formula, symmetry, theory, density of states within about 0.4 eV of the Fermi energy [states/eV per atom], degree of spin polarisation around EF [%], largest on-site spin moment [Bohr magnetons]
Co4Fe3Ni, "P-4m2, tetragonal", HSE06, 0.358, -47.88, 3.120